We ran r²SCAN+rVV10 on a freestanding sheet of Hf2ZrS4Se2 (Cm) (1 layer) (remark: doubtful: it includes the strain energy of another functional's geometry) and found that its energy of formation is -1.70 eV per atom.
We ran rVV10 on Ni3GeTe2 (P63/mmc) and found that its energy of formation is -0.19 eV per atom.
We ran r²SCAN+D3(BJ) on InGeTe (R-3m) and found that its energy of formation is -0.26 eV per atom.
When BaCa2Au2 (Cmc2_1) is calculated with r²SCAN+SOC (remark: doubtful: it includes the strain energy of another functional's geometry), the energy of formation is -0.68 eV per atom.
When InGaP2 (Cm) is calculated with PET-MAD-S 1.6 (machine-learned potential), the energy of formation is -0.42 eV per atom.
We ran r²SCAN+D3(BJ) on a freestanding sheet of Cu2TiTe3 (P2_1/m) (1 layer) and found that its energy of formation is -0.36 eV per atom.
We ran PBEsol+D3 on In4SiCS2 (I-42m) and found that its energy of formation is -0.02 eV per atom.
We ran GGA-PBEsol on InGeO3 (P-31m) and found that its energy of formation is -1.57 eV per atom.
We ran OFR2 on Zr6C3N2 (C2/m) (remark: doubtful: it includes the strain energy of another functional's geometry) and found that its energy of formation is -1.40 eV per atom.
We ran r²SCAN+SOC on Pt2Cu3 (P4_2/m) and found that its energy of formation is -0.11 eV per atom.
We ran SevenNet-l3i5 (machine-learned potential) on RbLiGeF6 (P312) and found that its energy of formation is -2.79 eV per atom.
When ZrNb2C3 (Immm) is calculated with r²SCAN, the energy of formation is -0.83 eV per atom.